First-principles data

BeCu4Y in P-6m2
functional: DFT (r2SCAN)
net moment: 0.00 μB/atom

AsFMnSr in P4/nmm
functional: DFT (r2SCAN)
net moment: 0.00 μB/atom

HO8V3 in P21/m
functional: r2SCAN+rVV10
net moment: 0.00 μB/atom

CuInMgTe3 in Cc
functional: hybrid DFT (HSE06)
net moment: 0.00 μB/atom

BeCu2GeS4 in I-42m
functional: DFT (r2SCAN)
net moment: 0.00 μB/atom

AlCdSSb in R3m
functional: DFT (r2SCAN)
net moment: 0.00 μB/atom

Gd5Ni2Sb in I4/mcm
functional: r2SCAN+rVV10
net moment: 4.91 μB/atom

SnTa2 in I4/mmm
functional: vdW-DF3-opt2
net moment: 0.00 μB/atom